the surface reaction Al(CH3)Cl_ads → Al(CH3)_ads + Cl_ads on single-crystal Co(0001) was studied in rev-vdW-DF2 (remark: this method puts whole depositions too far uphill), where its reaction energy (each species adsorbed separately) equals -0.27 eV. The reaction O-H* + MoO2Cl2 → O-MoO2Cl* + HCl at a full inhibitor layer of ethanol (bound by EtOH + OH* → C2H5O* + H2O; 4.7 per nm²), less one molecule per cell, on amorphous Ta2O5 with 4.7 OH per nm² (1.27 nm² cell) was studied in optB88-vdW//r²SCAN+rVV10 (remark: not checked against measurements; one patch of a glass that a learned potential made; the slab has a lower form), where its reaction energy (from the separated reactants to the separated products) equals -0.10 eV.